First-principles data

[r2SCAN] monoclinic ordered Hf0.5Zr0.5O2 (P21): atomic volume = 11.6 Å³/atom
[HSE06] monoclinic Sc2O2Se (P21/m): atomic volume = 15.4 Å³/atom
[r2SCAN] In2VO4(AsO4) (Pmc21): atomic volume = 13.5 Å³/atom
[r2SCAN+rVV10] triclinic PbTiSnO6 (P-1): atomic volume = 11.9 Å³/atom
[r2SCAN] hexagonal Hf3CuBe5 (P-62m): atomic volume = 13.4 Å³/atom
[r2SCAN] W3Mo3Ga2 (P4mm): atomic volume = 15.5 Å³/atom
[PBEsol] rhombohedral KY4In2N3 (R-3m): atomic volume = 20.2 Å³/atom
[r2SCAN+rVV10] tetragonal H2SiCO (P4/m): atomic volume = 10.0 Å³/atom